Relaxed structures from a DFT study of an O vacancy near the interface of SiO2 on the polar faces of 4H-SiC (model 3)

They can include metastable forms and reference structures, such as a clean host or a free molecule. Learned potentials proposed many of the starting structures, and made any amorphous part.

A periodic cell (C182H16O123Si238, charge +1, net moment 1 μB), relaxed in HSE06:
559
Lattice="10.6704 11.089 0 -11.524 11.089 0 -0.2774 0.1456 26.3739" pbc="T T T"
C 4.105 4.491 0.623
C 3.267 7.478 0.581
C 3.693 15.597 0.608
C 2.825 18.584 0.603
C -0.979 3.017 0.743
C 5.495 9.643 0.68
C -5.614 9.655 0.703
C -0.417 11.169 0.746
C -3.506 11.883 0.701
C 7.592 11.88 0.68
C -6.511 12.615 0.722
C 4.591 12.626 0.702
C -1.405 14.113 0.747
C -4.406 14.848 0.692
C 6.706 14.86 0.689
C 0.022 0.06 0.763
C 1.943 2.187 0.764
C 1.141 5.224 0.753
C -1.813 5.973 0.799
C -4.801 6.715 0.775
C 6.3 6.708 0.774
C 0.317 8.178 0.776
C -2.605 8.985 0.783
C 8.501 8.98 0.822
C -8.705 10.418 0.849
C 2.384 10.425 0.788
C 1.527 13.303 0.78
C 0.715 16.317 0.758
C -2.241 17.062 0.799
C -0.108 19.268 0.807
Si -2.256 4.248 1.337
Si 2.851 5.741 1.275
Si -6.106 7.941 1.318
Si 4.999 7.941 1.308
Si 2.016 8.667 1.344
Si -6.936 10.891 1.31
Si 4.168 10.891 1.264
Si -1.765 12.372 1.302
Si 9.33 12.358 1.288
Si -4.81 13.123 1.339
Si 6.3 13.121 1.317
Si -7.828 13.841 1.261
Si 3.284 13.856 1.252
Si -2.689 15.34 1.335
Si -5.692 16.073 1.319
Si 5.416 16.075 1.317
Si 2.427 16.835 1.275
Si 0.714 3.502 1.352
Si -0.117 6.463 1.371
Si -3.082 7.208 1.351
Si -0.884 9.454 1.384
Si -3.937 10.177 1.379
Si 7.163 10.184 1.371
Si 0.289 14.602 1.367
Si -0.545 17.552 1.381
Si -3.508 18.297 1.361
Si 1.583 19.756 1.394
Si -1.31 20.54 1.421
Si -9.917 11.64 1.638
Si 1.189 11.644 1.605
C 0.736 3.503 3.24
C -2.251 4.242 3.225
C 2.874 5.734 3.182
C -3.091 7.222 3.231
C -6.101 7.945 3.208
C 4.997 7.944 3.2
C 2.029 8.675 3.237
C -3.942 10.164 3.243
C 7.155 10.164 3.241
C -6.943 10.891 3.213
C 4.154 10.892 3.183
C -1.807 12.372 3.211
C 9.291 12.369 3.208
C -4.809 13.113 3.215
C 6.291 13.115 3.203
C -7.814 13.852 3.179
C 3.289 13.859 3.172
C 0.308 14.596 3.248
C -2.682 15.331 3.224
C -5.677 16.07 3.203
C 5.423 16.072 3.202
C 2.448 16.824 3.183
C -3.519 18.308 3.24
C -0.107 6.466 3.251
C -0.936 9.432 3.264
C -0.536 17.553 3.26
C 1.6 19.76 3.273
C -1.359 20.519 3.294
C -9.922 11.636 3.425
C 1.175 11.636 3.398
Si 2.447 4.007 3.836
Si -3.53 5.479 3.841
Si 4.572 6.22 3.836
Si 5.861 11.39 3.842
Si -3.096 13.605 3.848
Si 8.002 13.602 3.842
Si -6.101 14.349 3.832
Si 5.002 14.348 3.826
Si 2.024 15.096 3.837
Si -3.96 16.569 3.845
Si 4.147 17.306 3.838
Si 0.298 1.798 3.916
Si -0.541 4.742 3.865
Si 1.601 6.953 3.864
Si -1.381 7.702 3.875
Si -4.386 8.433 3.854
Si 6.711 8.436 3.852
Si -7.368 9.171 3.873
Si 3.73 9.175 3.852
Si 0.756 9.89 3.93
Si -2.228 10.655 3.873
Si 8.867 10.657 3.879
Si -5.235 11.388 3.857
Si -8.194 12.141 3.9
Si 2.907 12.141 3.879
Si -0.123 12.887 3.91
Si -0.971 15.832 3.872
Si 1.173 18.036 3.878
Si -1.809 18.79 3.888
Si 0.328 20.979 3.957
C 2.455 4.004 5.736
C -3.526 5.479 5.734
C 4.579 6.22 5.729
C -4.384 8.43 5.742
C 6.713 8.431 5.742
C 3.731 9.177 5.747
C -5.23 11.384 5.744
C 5.865 11.385 5.736
C -3.094 13.604 5.739
C 8.003 13.604 5.737
C -6.09 14.347 5.725
C 5.01 14.347 5.721
C 2.029 15.093 5.735
C -3.954 16.567 5.737
C 4.153 17.308 5.731
C 0.312 1.792 5.791
C -0.531 4.744 5.755
C 1.605 6.957 5.756
C -1.384 7.7 5.763
C -7.365 9.175 5.762
C 0.753 9.903 5.805
C -2.235 10.649 5.761
C 8.86 10.65 5.767
C -8.203 12.137 5.779
C 2.895 12.137 5.765
C -0.112 12.879 5.785
C -0.96 15.832 5.76
C 1.178 18.042 5.767
C -1.812 18.788 5.774
C 0.326 20.993 5.825
Si 6.29 13.112 6.349
Si 5.433 16.075 6.35
Si 0.751 3.518 6.388
Si -2.239 4.246 6.357
Si 2.88 5.726 6.373
Si -0.1 6.47 6.384
Si -3.094 7.203 6.365
Si -6.09 7.937 6.373
Si 5.006 7.94 6.368
Si 2.034 8.674 6.403
Si -0.959 9.417 6.407
Si -3.946 10.149 6.37
Si 7.148 10.151 6.37
Si -6.933 10.895 6.387
Si 4.164 10.896 6.378
Si -9.921 11.645 6.41
Si 1.179 11.643 6.399
Si -1.816 12.375 6.382
Si 9.279 12.376 6.386
Si -4.807 13.113 6.352
Si -7.79 13.866 6.373
Si 3.309 13.864 6.368
Si 0.325 14.606 6.386
Si -2.667 15.336 6.36
Si -5.666 16.076 6.351
Si 2.455 16.812 6.378
Si -0.529 17.557 6.392
Si -3.523 18.293 6.369
Si 1.607 19.76 6.415
Si -1.388 20.507 6.417
C -2.228 4.249 8.236
C -3.085 7.204 8.246
C -4.807 13.109 8.23
C 6.291 13.107 8.23
C 3.304 13.861 8.247
C -2.655 15.339 8.237
C -5.665 16.076 8.234
C 5.433 16.075 8.233
C -3.514 18.294 8.25
C 0.759 3.515 8.274
C 2.879 5.727 8.262
C -0.092 6.478 8.273
C -6.09 7.933 8.258
C 5.005 7.936 8.255
C 2.032 8.677 8.292
C -0.954 9.421 8.296
C -3.942 10.14 8.254
C 7.153 10.141 8.256
C -6.938 10.892 8.264
C 4.159 10.892 8.259
C -9.923 11.645 8.3
C 1.176 11.643 8.292
C -1.81 12.37 8.254
C 9.286 12.37 8.259
C -7.794 13.863 8.25
C 0.332 14.603 8.272
C 2.453 16.814 8.265
C -0.519 17.566 8.279
C 1.606 19.764 8.3
C -1.382 20.51 8.304
Si -3.943 3.753 8.831
Si -4.37 14.844 8.831
Si 2.038 2.284 8.919
Si -0.953 3.004 8.873
Si 4.149 4.491 8.884
Si 1.178 5.241 8.909
Si -1.799 5.98 8.875
Si -4.79 6.712 8.863
Si 6.305 6.715 8.863
Si 3.303 7.44 8.918
Si 0.328 8.197 8.94
Si -2.654 8.915 8.914
Si 8.441 8.917 8.919
Si -5.654 9.657 8.88
Si 5.441 9.658 8.881
Si -8.643 10.403 8.916
Si 2.456 10.403 8.913
Si -0.536 11.147 8.925
Si 10.559 11.148 8.932
Si -3.517 11.871 8.856
Si 7.579 11.871 8.86
Si -6.524 12.627 8.868
Si 4.574 12.625 8.868
Si 1.612 13.372 8.915
Si -1.379 14.093 8.87
Si 3.723 15.578 8.884
Si 0.752 16.329 8.911
Si -2.227 17.07 8.878
Si 2.878 18.528 8.921
Si -0.1 19.286 8.946
C -0.949 2.992 10.749
C -3.936 3.754 10.692
C -4.779 6.715 10.738
C -3.521 11.858 10.724
C 7.576 11.858 10.73
C -6.531 12.624 10.749
C -1.375 14.082 10.747
C -4.361 14.845 10.691
C -5.207 17.806 10.738
C -0.115 0.067 10.841
C 4.144 4.491 10.774
C 1.175 5.242 10.807
C -1.778 5.984 10.759
C 3.297 7.434 10.826
C -2.641 8.903 10.824
C -5.655 9.65 10.762
C 5.441 9.65 10.764
C -8.643 10.406 10.807
C 2.454 10.407 10.807
C -0.541 11.155 10.833
C 4.565 12.623 10.751
C -9.479 13.378 10.825
C 1.618 13.379 10.822
C 3.717 15.578 10.775
C 0.749 16.332 10.808
C -2.205 17.074 10.76
C 2.871 18.522 10.829
C -3.068 19.994 10.831
C 0.338 8.21 10.858
C -0.09 19.301 10.863
Si -2.217 4.247 11.301
Si -5.224 4.985 11.295
Si -4.802 13.111 11.268
Si 6.294 13.11 11.274
Si -2.642 15.337 11.3
Si -5.65 16.076 11.292
Si 0.738 3.517 11.405
Si -3.073 7.158 11.426
Si -6.073 7.919 11.381
Si 5.022 7.919 11.382
Si -3.942 10.138 11.371
Si 7.154 10.138 11.38
Si -6.927 10.892 11.381
Si 4.171 10.892 11.387
Si -9.918 11.649 11.435
Si 1.179 11.65 11.432
Si -1.858 12.383 11.416
Si 9.238 12.383 11.423
Si 0.312 14.607 11.404
Si -3.501 18.248 11.427
Si 2.871 5.703 11.468
Si -0.086 6.48 11.456
Si -9.047 8.699 11.488
Si 2.049 8.698 11.488
Si -0.947 9.438 11.503
Si -7.763 13.87 11.461
Si 3.334 13.869 11.463
Si 2.445 16.792 11.469
Si -0.514 17.569 11.457
Si -1.373 20.529 11.512
C -2.186 4.259 13.122
C -5.24 4.991 13.108
C -4.806 13.089 13.076
C 6.29 13.088 13.082
C -2.61 15.349 13.123
C -5.664 16.08 13.104
C -3.953 10.112 13.243
C 0.711 3.522 13.285
C -6.065 7.885 13.254
C 5.03 7.882 13.255
C 7.143 10.111 13.252
C -6.905 10.886 13.264
C 4.193 10.886 13.273
C -9.912 11.683 13.318
C 1.18 11.685 13.315
C -1.913 12.395 13.341
C 9.185 12.395 13.35
C 0.283 14.615 13.284
C 2.867 5.679 13.426
C -0.058 6.493 13.376
C -3.067 7.109 13.351
C -9.011 8.727 13.424
C 2.084 8.726 13.426
C -7.724 13.877 13.438
C 3.37 13.876 13.443
C 2.44 16.77 13.428
C -0.486 17.584 13.374
C -3.493 18.198 13.35
C -0.939 9.463 13.461
C -1.362 20.555 13.474
Si -5.197 11.424 13.745
Si 0.242 1.799 13.833
Si -2.814 2.66 13.845
Si 4.636 6.138 13.848
Si -4.352 8.356 13.824
Si 6.744 8.353 13.827
Si 5.902 11.425 13.766
Si -0.188 12.893 13.829
Si -3.24 13.749 13.838
Si 4.209 17.233 13.848
Si -0.58 4.766 13.877
Si -3.559 5.268 13.863
Si -8.158 12.12 13.906
Si 2.935 12.118 13.91
Si -5.872 14.394 13.867
Si 5.224 14.395 13.873
Si -1.006 15.86 13.881
Si -3.985 16.358 13.859
Si 2.392 3.917 14.028
Si 1.656 6.999 14.03
Si -1.38 7.688 14
Si -7.236 9.165 13.952
Si 3.86 9.162 13.957
Si -2.314 10.663 13.97
Si 8.781 10.663 13.986
Si 1.964 15.009 14.029
Si 1.225 18.091 14.024
Si -1.808 18.778 14.003
Si -10.28 10.001 14.068
Si 0.807 9.999 14.056
C -3.933 3.736 15.086
C -4.359 14.822 15.08
O 0.107 1.859 15.447
O -5.074 11.636 15.363
O 6.038 11.644 15.382
O -0.347 12.976 15.442
O -0.874 4.837 15.51
O 4.864 5.918 15.459
O -6.237 5.951 15.46
H -1.399 7.663 15.483
O 6.716 8.242 15.451
O -4.379 8.268 15.45
O -8.085 11.95 15.531
O 2.989 11.938 15.535
O -1.3 15.948 15.519
H -1.828 18.746 15.485
O -6.86 9.142 15.586
O 4.238 9.131 15.588
O -2.629 10.667 15.608
O 8.467 10.662 15.62
O 2.057 3.636 15.661
O 1.791 7.185 15.671
O -10.05 10.251 15.716
O 1.005 10.254 15.703
O 1.62 14.735 15.663
O 1.338 18.288 15.664
H -3.927 3.729 16.17
H -4.356 14.819 16.164
Si -3.982 11.084 16.404
Si 7.122 11.083 16.439
Si 1.026 2.647 16.506
Si -5.536 8.744 16.473
Si 5.563 8.728 16.474
Si 0.583 13.751 16.502
Si -9.099 11.273 16.59
Si 1.959 11.267 16.581
Si -0.563 4.881 17.091
Si 4.736 6.025 17.052
Si -0.99 15.999 17.1
Si 4.297 17.141 17.053
Si 1.89 6.742 17.222
Si 1.451 17.865 17.217
O 6.309 9.933 17.261
O -4.786 9.954 17.262
O -9.801 12.546 17.334
O 1.262 12.546 17.322
O -3.604 12.294 17.399
O 0.015 3.426 17.499
O 0.615 5.861 17.503
O 3.206 5.859 17.488
O -5.858 7.532 17.492
O 5.241 7.507 17.485
O 7.515 12.251 17.462
O -0.421 14.537 17.505
O 0.185 16.976 17.524
O 2.765 16.987 17.481
O 2.701 10.544 17.808
O -8.319 10.583 17.82
O -5.975 15.921 17.774
O 5.082 15.945 17.775
O -1.746 5.488 18.021
O -2.168 16.609 18.045
O 1.855 7.837 18.415
O 1.428 18.974 18.397
Si 7.193 12.734 18.944
Si -3.834 12.756 18.888
O 6.61 14.238 18.953
O -4.382 14.258 19.023
Si -5.708 15.195 19.184
Si 5.306 15.162 19.164
Si -1.441 6.258 19.438
O -0.562 7.637 19.431
Si -8.412 10.528 19.428
Si 2.576 10.535 19.418
Si -1.862 17.426 19.439
O -0.971 18.793 19.417
O -2.387 12.614 19.648
O -6.931 14.243 19.649
O 4.044 14.244 19.595
Si 0.941 8.198 19.713
O -4.817 11.748 19.702
O 6.121 11.759 19.68
Si 0.537 19.338 19.71
O 1.163 9.813 19.837
O 8.576 12.702 19.784
O -7.162 9.575 19.872
O 3.833 9.635 19.917
O -9.836 9.851 19.862
O -2.892 6.67 19.998
O -3.304 17.854 20
O -8.247 11.985 20.15
O 2.611 12.031 20.061
O -5.084 5.17 20.313
O -5.44 16.32 20.298
O -0.661 5.171 20.363
O -1.092 16.347 20.398
O 5.886 7.887 20.472
O -5.18 7.802 20.569
Si 3.42 13.268 20.736
Si -4.278 6.478 20.788
Si -7.509 13.268 20.809
Si -4.714 17.69 20.755
Si -6.285 8.876 21.029
Si 4.787 8.945 21.023
O 1.397 7.6 21.16
Si -2.147 12.71 21.203
O 0.965 18.713 21.154
Si -5.138 11.604 21.269
Si 5.858 11.693 21.287
Si 8.625 12.786 21.389
O 4.593 12.625 21.646
O -5.463 10.116 21.734
O 5.592 10.163 21.74
O -6.229 12.694 21.684
O -1.895 14.175 21.689
O 2.501 14.159 21.721
O -1.664 3.191 21.828
Si -0.684 4.467 21.812
O -8.428 14.112 21.818
Si -1.11 15.602 21.817
O 3.843 8.115 22.026
O -1.287 11.599 22.026
O 9.685 11.751 22.018
O -3.601 11.973 21.971
O 7.169 12.349 21.973
O 2.836 5.672 22.081
O -7.28 8.167 22.061
O 2.421 16.816 22.094
O 0.773 4.055 22.345
O -3.912 6.249 22.35
Si 2.508 7.25 22.285
O -4.407 17.508 22.335
Si 2.055 18.382 22.304
O 0.318 15.305 22.458
Si 2.356 4.224 22.617
Si 1.929 15.369 22.618
O -1.337 5.533 22.828
O -1.981 16.456 22.833
Si -2.48 11.089 23.009
O -2.752 9.537 23.107
O 8.751 9.649 23.284
Si -2.766 5.92 23.429
Si -3.319 17.079 23.434
Si 9.489 11.08 23.466
O 2.059 7.561 23.846
O 1.576 18.701 23.852
O -11.237 11.059 24.135
O 2.684 4.186 24.215
O 2.346 15.277 24.189
O -2.812 18.362 24.248
O -2.465 7.259 24.272
Si -3.178 8.661 24.433
O -2.564 11.787 24.425
Si -3.437 19.817 24.433
O -3.221 4.833 24.506
O 8.577 11.942 24.473
O -3.908 16.074 24.521
O -4.768 8.551 24.59
O 6.484 8.592 24.555
O 4.911 15.34 24.611
O 3.988 9.069 24.686
O -7.207 9.159 24.715
O -5.144 11.087 24.681
O 5.969 11.069 24.672
O -4.302 13.527 24.669
O 6.626 13.496 24.687
O -6.302 15.088 24.65
O 4.105 6.357 24.771
O 3.621 17.533 24.774
Si 3.198 7.69 25.05
Si 3.899 4.783 25.133
Si -7.968 7.756 25.07
Si 3.515 15.946 25.119
Si 5.402 9.645 25.206
Si -5.776 9.677 25.239
Si 7.141 12.077 25.204
Si -4.803 14.948 25.224
Si 6.356 14.972 25.212
Si -3.964 12.076 25.258
Si 0.348 11.594 25.535
Si -10.717 11.496 25.589
O 1.356 1.974 25.738
O -2.626 9.405 25.744
O 1.691 10.618 25.747
O 0.931 13.147 25.745
O 8.569 9.394 25.813
O -9.372 10.562 25.816
H -1.221 3.189 26.02
H 0.812 5.357 26.03
H -6.791 12.748 25.998
H 4.322 12.767 25.978
H -1.637 14.284 26.025
H 0.38 16.447 26.035
H -2.057 6.126 26.085
H 6.047 6.85 26.055
H -5.075 6.854 26.056
H 0.034 8.324 26.053
H -2.485 17.228 26.083
H -0.384 19.428 26.084
